DFT results

formula  space group  functional  remark  result
Bi₃SbS₃  P2₁/m, monoclinic  WC  doubtful: it includes the strain energy of another functional's geometry  ΔH_f -0.21 eV/atom
ZrAs₂O₆F₂  P3̄m1, trigonal  HSE06+D3  -  V/N 15.5 A^3/atom
Zr₃Te  I4̄, tetragonal  DFT-PBEsol  -  bulk modulus K 116 GPa
TiS₂O₆  P3̄m1, trigonal  HSE06+D3(BJ)  -  calculated band gap 3.31 eV